DFT results

AlB2-type NbB2, at 2 GPa by r2SCAN => ρλ perpendicular to the c-axis 6.119 10⁻¹⁶ Ω m², bulk resistivity × MFP, c direction 5.812 10⁻¹⁶ Ω m²
fcc Ir in Fm-3m, -1.5% biaxial strain in the (001) plane by PBE => ρλ perpendicular to the c-axis 3.709 10⁻¹⁶ Ω m², bulk resistivity × MFP, c direction 3.423 10⁻¹⁶ Ω m²